the first transition state in the aqueous cleavage of the In-Sb bond of In(OH)2(H2O)-SbH2 (a cluster model of InSb) by HBr, 3 further explicit waters, etchant at 1 mol/L, its parts already together, direct path with no adduct; at this point: H transfer by B3LYP-D4/C-PCM → In–Sb distance to the leaving group 2.760 angstrom, modulus of the imaginary frequency ωi 534 cm-1
the third transition state in the aqueous cleavage of the In-Sb bond of In(OH)2(H2O)-SbH2 (a cluster model of InSb) by H3PO4, 3 further explicit waters, etchant at 1 mol/L, a path on which the metal first binds the new group; at this point: In-Sb breaks by B3LYP-D4/C-PCM → In–Sb distance to the leaving group 3.722 angstrom, modulus of the imaginary frequency ωi 38 cm-1
first transition state for In–Sb bond cleavage in InCl2(H2O)-SbH2 (InSb cluster model) by H3PO4 in water, 3 further explicit waters, etchant at 1 mol/L, a path on which the metal first binds the new group; at this point: In-O forms by B3LYP-D4/C-PCM → In–Sb distance to the leaving group 2.784 angstrom, modulus of the imaginary frequency ωi 34 cm-1, In···O distance for the bond being formed 2.660 angstrom, bond angle between the attacking and departing groups 85 deg
second transition state in the aqueous oxidation of the In-Sb bond of In(OH)2(H2O)-SbH2 (a cluster model of InSb) by H2O2, 3 further explicit waters, etchant at 1 mol/L, multistep oxidation; at this point: Sb-O forms, In-Sb breaks, O-O breaks and H transfer by B3LYP-D4/C-PCM → In–Sb distance to the leaving group 2.974 angstrom, modulus of the imaginary frequency ωi 541 cm-1